Calculated properties

Al4Ga3P6N (space group R3m, No. 160) by PET-MAD-S 1.6 (machine-learned potential) → atomic volume 19.1 Å3/atom
AgPt4La (space group F-43m, No. 216) by HSE06 → Poisson's ratio (Voigt–Reuss–Hill average) 0.319, aggregate compressional wave velocity V_P 4.109 km/s, transverse wave speed c_T in a polycrystalline solid 2.118 km/s, Debye temperature derived from elastic moduli 267.2 K
Sn2Cd4S3Te3 (space group P3m1, No. 156) by LDA → DOS near E_F (about ±0.4 eV) 0.197 states/eV per atom
NbCoNiAl (space group P4/nmm) by r2SCAN → DOS near E_F (about ±0.4 eV) 0.437 states/eV per atom, spin polarization P close to the Fermi level -8.65 %
Ga2Co3Ni3 (space group Pmmm, No. 47), (001) in-plane biaxial strain of +2.4% by PBEsol → a 3.543 Å, b-axis length 3.699 Å, length of lattice vector c 6.841 Å, D_calc 9.118 g/cm³, mean nearest-neighbour distance 2.452 Å, shortest center-to-vertex distance in the Ga coordination polyhedron 2.454 Å
Ag3RhLa4 (space group Pmm2, No. 25), (100) in-plane biaxial strain of -2.25%, no out-of-plane cell relaxation by HSE06 → calculated energy band gap 0.00 eV
Al2Mo5C2N (space group R-3m, No. 166) by r2SCAN → enthalpy of formation -0.13 eV per atom
MoTe2 (space group P-6m2), at 2 GPa by rev-vdW-DF2 (remark: doubtful: two programs disagree under rev-vdW-DF2) → direction-averaged hole mass m_h (harmonic mean) 2.177 mₑ
rubidium hexafluorotantalate (space group Cmme, No. 67), external pressure of 2.5 GPa by optB88-vdW (remark: doubtful) → conduction-band effective mass 9.03 mₑ
titanium (space group Fm-3m, No. 225) by EAM (force field) → aggregate compressional wave velocity V_P 5.697 km/s, transverse wave speed c_T in a polycrystalline solid 2.770 km/s, Debye temperature derived from elastic moduli 354.1 K; vs experiment: Ti (P63/mmc): longitudinal speed of sound 6260 m/s, or 6.26 km/s (293 K), transverse speed of sound 3.11 km/s (polycrystal, 293 K); Ti (α, A3, P63/mmc): Debye temperature 415 K
Ga7AlN4P4 (space group P3m1) by r2SCAN → enthalpy of formation -0.35 eV per atom
In2GaP3 (space group Immm) by r2SCAN → atomic volume 19.4 Å3/atom